First-principles data

1. gas-phase protonolysis CpIn + CH₃CH₂OH → In(CH₃CH₂O) + CpH: ωB97M-V//ωB97X-D3(BJ) (remark: this method missed its lab check on activation energies; the saddle lies below the separated products) enthalpy of activation at 298 K (singlet pathway, from separated reactants) 61.9 kJ/mol
2. GeH₂(NH₂)₂ + NH₃ → GeH(NH₂)₃ + H₂ (gas-phase protonolysis): CCSD(T)//ωB97X-D3(BJ) (remark: the same calculation in ωB97M-V missed its lab check on activation energies; its basis overbinds saddles with such heavy atoms, so the barrier is probably too low) enthalpy of activation at 298 K (singlet pathway, from separated reactants) 164.4 kJ/mol